Calculated properties

| Formula | Space group | Method | Bulk modulus [GPa] |
|---|---|---|---|
| Bi4CdSe7 | P-3m1 | r²SCAN+rVV10 | 37 |
| RbErZnSe3 | Cmcm | r²SCAN+rVV10 | 31 |
| orthorhombic perovskite BaPbO3 | - | r²SCAN+rVV10 | 123 |
| Ir2AsO6 | C2/m | r²SCAN+rVV10 | 193 |
| Li4MgSb2 | R3m | r²SCAN+rVV10 | 37 |
| CdGaSbSe | Pca2_1 | r²SCAN+rVV10 | 53 |
| AgPb16Zr12Ti3O48 | P1 | DFT (r2SCAN) | 97 |
| CaTaN2 | R-3m | DFT (r2SCAN) | 215 |
| LiIrB | Fddd | DFT (r2SCAN) | 173 |
| CuPdS2 | P4_2/mmc | DFT (r2SCAN) | 95 |
| Zr8C4O3 | R-3m | DFT (r2SCAN) | 196 |
| Sc7Rh2Te2 | Imm2 | r²SCAN+rVV10 | 84 |
| TiZn2Ge | P4/mmm | DFT (PBEsol) | 119 |
| Ca11(CN2)2N6 | P4_2/mnm | DFT (r2SCAN) | 76 |
| PrZn8Ti7F48 | R-3 | DFT (r2SCAN) | 20 |
| LaPb2Bi2 | Cmcm | r²SCAN+rVV10 | 50 |
| Li4C3 | C2/m | DFT (r2SCAN) | 63 |
| MgZn3S4 | P-43m | r²SCAN+rVV10 | 75 |
| Zr2Si3 | Fmmm | DFT (r2SCAN) | 130 |
| BaAuGa | P63/mmc | DFT (r2SCAN) | 48 |
| TaMnPt2 | I4/mmm | DFT (r2SCAN) | 226 |
| AgAlP2Se6 | C2 | r²SCAN+D4 | 30 |
| Ag8RhV7F48 | R-3 | DFT (r2SCAN) | 18 |
| Bi15Sc16MoS48 | R3 | DFT (r2SCAN) | 67 |